DFT results

an antiparallel bilayer of CdI2-type CaCl2 midway between AbC AcB and AbC BaC stacking (stacking listed bottom to top, anions in uppercase) was studied in r²SCAN+rVV10 (remark: not checked against measurements), where its total energy relative to the AbC AcB stacking equals 16.90 meV per unit cell and its interlayer distance between facing atomic planes equals 3.094 Å.

Within HSE06-D3(BJ) on r²SCAN+rVV10 geometries, AbC BaC-stacked SnSSe on PtSe2, with SnSSe ordered S-Sn-Se from the bottom (stacking listed bottom to top, anions in uppercase, layers strained to a common in-plane lattice constant) (remark: not checked against measurements; sensitive to the layer spacing, which this method didn't relax) is found to have a total energy relative to the AbC AcB stacking of -9.70 meV per unit cell.

AbC BaC-stacked HfSSe on HfS2, with HfSSe ordered Se-Hf-S from the bottom (stacking listed bottom to top, anions in uppercase, layers strained to a common in-plane lattice constant) was studied in HSE06-D3(BJ) on r²SCAN+rVV10 geometries (remark: not checked against measurements; sensitive to the layer spacing, which this method didn't relax), where its total energy relative to the AbC AcB stacking equals 2.13 meV per unit cell.